First-principles data

compound  space group  case  method  remark  result  measured
pseudomorphic Ir overlayer on Pt(110)  -  -  r²SCAN+rVV10  -  biaxial misfit strain relative to the film's own fcc (110) plane (tensile positive) 2.4 %  -
otherwise clean Si$_{0.5}$Ge$_{0.5}$(001)-(2×1) coherently strained to Si (−2.0% strain)  -  reaction SiH2CH3* → SiH(CH3)* + H* (decomposition of an adsorbed fragment; the group's H moves to a surface Si atom that is three or more bonds from its site, and its Si atom bonds to a surface Ge atom that is two bonds from its site) at the two atoms of one dimer (Si-SiH2CH3 and Si-H), slab model with a 2.36 nm² lateral cell  transition-state theory on RPBE//r²SCAN+rVV10  r2SCAN+rVV10 missed its lab check on barriers; a spin crossing wasn't calculated; a state with two lone dangling bonds may have a lower, spin-polarized form; a structure isn't fully relaxed; one random arrangement of the alloy  log10 of the rate coefficient in s⁻¹ for crossing the barrier from the path's starting point at 400 °C 4.0; log10 of the rate coefficient in s⁻¹ for crossing the barrier from the path's starting point at 600 °C 6.0; log10 of the rate coefficient in s⁻¹ for crossing the barrier from the path's starting point at 800 °C 7.3; log10 of the rate coefficient in s⁻¹ for crossing the barrier from the path's starting point at 1000 °C 8.2  -
2×1 Si$_{0.25}$Ge$_{0.75}$(001) with an adlayer of hydrogen everywhere but the reacting site  -  band of the Si-Si stretch of SiH3 bonded to Si (mixed with the motion of the slab's own bonds; 2 modes per cell) at the reacting site after the step Si2H6(g) → SiH3* + SiH3* (at the two atoms of one dimer (bare Si and bare Si)), computational cell 2.5 nm² in area  r²SCAN+rVV10  the product may have lower forms  ω$_{harm}$ (intensity-weighted mean) 465 cm⁻¹; harmonic freq. (deuterated, H → D) 462 cm⁻¹  -
Mo(CO)3 adsorbed on Si-terminated tetragonal MoSi2(112)  -  -  r²SCAN+rVV10//rev-vdW-DF2  the same calculation in rev-vdW-DF2 missed its lab check  formation energy (reference phases: Mo(s), CH$_{4}$(g), H$_{2}$O(g), H$_{2}$(g)) 4.42 eV  -
clean C54-TiSi$_{2}$(001)  -  reaction Hf(NEtMe)4 → C12H31HfN4* + H* (by C-H scission, with further changes of bonds; Hf(NEtMe)4 = tetrakis(ethylmethylamido)hafnium), 1.57 nm² of surface per supercell  r²SCAN+rVV10  other bonds change too; the slab has a lower form  d$_{TS}$(C–H) of the bond cleaved in the reaction 1.84 angstrom; lower limit on the imaginary-mode wavenumber at the TS 563 cm⁻¹; ZPE contribution to the energy of the transition state measured from the separated reactants -0.07 eV  -
elementary step CH$_{2}$CHCHCH* + O* → CH$_{2}$CHCCH* + OH* on Ru(10$\bar{1}$5)  -  -  RPBE//rev-vdW-DF2  -  E$_{TS}$ − E$_{IS}$, with the reactants adsorbed separately as the initial state 1.71 eV  -
Sn-doped polar orthorhombic HfO$_{2}$ (Pca2₁) with Sn on 6.25% of cation sites  -  unstressed, one Hf$_{30}$Sn$_{2}$O$_{64}$ special quasi-random structure, single-domain, long axis labelled 1, positive 3 along the polarization relative to the fluorite parent phase  GGA-PBEsol  not checked against measurements  elastic constant C$_{44}$ 91 GPa; elastic constant C$_{55}$ 86 GPa; elastic constant C$_{66}$ 130 GPa  -
hydroxylated bixbyite In2O3(111), with 3.4 bridging OH per nm², after replacing 1.1 OH per nm² by F  -  1.78 nm² cell  r²SCAN+rVV10  -  mean net atomic charge (Bader) before modification, surface In that gains 1 added F neighbours 1.97 e; post-modification mean Bader charge of surface In bound to 1 added F 1.99 e; ⟨d(In–O)⟩ of the intact back bonds before modification for surface In bonded to 1 of the added F atoms 2.204 angstrom; mean In–O back-bond length after modification, intact back bonds of surface In bonded to 1 added F 2.196 angstrom  -
wurtzite ZnO  P6$_{3}$mc  Mo$_{Zn}$, most favourable atomic arrangement for each defect charge  r2SCAN meta-GGA  not checked against measurements  lowest diagonal component of the elastic dipole tensor in its principal axes, for charge state +2 and a Fermi level at the valence band edge (positive if it swells the crystal) 7.2 eV; middle eigenvalue of the elastic dipole tensor, charge state +2, E$_{F}$ at the valence band maximum (positive for lattice expansion) 13.5 eV; largest eigenvalue of the defect force-dipole tensor at charge +2, with the Fermi level at the valence band edge (positive when the defect expands the lattice) 13.5 eV  -
Ge-I  -  Pt$_{Ge}$  r²SCAN with HSE06 band edges  an unsure finite-size correction; spin-orbit coupling matters here, and is left out; less sure for a partly filled d or f shell; this method missed its lab check  charge-state transition level (0/−) referenced to the VBM 0.48 eV; charge-state transition level (0/−) under the CBM 0.28 eV  Ge (Fd-3m): defect level above the valence band 0.04 eV (for Pt, first acceptor level), defect level below the conduction band 0.2 eV (for Pt, acceptor, substitutional, upper level, Hall effect)
amorphous HfO$_{2}$ with a surface OH density of 6.7 nm⁻²  -  surface O atom (bonded to H and Hf, and to Zr of the adsorbate; level with the adsorbate-free surface's top heavy atom; one of 2 alike) beside reacted Zr(NMe2)4 (turned into C8H25N4Zr (with H from the slab, on Hf and O)), coverage 0.84 × 10¹⁴ cm⁻²  r²SCAN ΔSCF on r²SCAN+rVV10 geometries  its lab check passed, but had no case like this; one small patch, and a learned potential made the glass; other products may be lower  BE(O 1s) relative to E$_{vac}$ of the surface prior to adsorption (single-line experimental calibration) 536.26 eV; oxygen 1s core-electron binding energy shift (ΔCEBE) from the same level in the substrate 1.91 eV; initial-state term of ΔE$_{B}$(O 1s) relative to the substrate line 0.95 eV; final-state contribution to the O 1s core-level shift relative to the substrate peak 0.96 eV  -
gaseous BHI2  -  name: diiodoborane  ωB97M-V//ωB97X-D3(BJ)  -  B-centred 2p character of the orbital holding the additional electron in the structurally relaxed anion 54 %; I-centred 5p character of the orbital holding the additional electron in the structurally relaxed anion 24 %; B-centred 2s character of the orbital holding the additional electron in the structurally relaxed anion 11 %; fraction of the excess-electron orbital not spanned by the occupied free-atom shells at the anion equilibrium geometry 10 %; r$_{rms}$ (added-electron orbital, anion at its optimized geometry) 2.0 angstrom  -
gaseous ScCl2(OEt)⁻  -  doublet, anion of: dichloro(ethoxo)scandium  ωB97X-D3(BJ)  -  q$_{Hirshfeld}$(Sc) 0.22 e; Hirshfeld charge on each Cl atom -0.42 e; partial charge of the coordinated ethoxy group in the Hirshfeld scheme -0.39 e; Sc Hirshfeld spin population 0.93; Hirshfeld spin population per Cl atom 0.02; spin population on the ethoxido ligand from Hirshfeld analysis 0.03  -
diamond cubic Si  Fd$\bar{3}$m  H$_{i}$-O$_{i}$ pair, most favourable atomic arrangement for each defect charge  DD-r²SCAN  -  charge-state transition level (+/−) referenced to the VBM 0.67 eV; ∂(ε(+1/-1) − E$_{VBM}$)/∂P -16 meV/GPa; pressure coefficient of the (+1/-1) transition level relative to the conduction band, as depth below the CBM -1 meV/GPa  -
SiClCH3(ads) → SiCH3(ads) + Cl(ads) on the Ni(111) surface  -  -  RPBE//rev-vdW-DF2  not checked against measurements  reaction energy relative to isolated adsorbed species, without coadsorbate interactions -0.35 eV  -
monoclinic P21/c phase of Hf$_{0.5}$Zr$_{0.5}$O$_{2}$ with 6.25% uncompensated vacancies on the O sublattice  -  cell and ions relaxed to zero stress, single Hf$_{16}$Zr$_{16}$O$_{60}$ SQS cell  r²SCAN+rVV10  -  density 7.992 g/cc; effective infrared-active mode frequency 354 cm⁻¹  -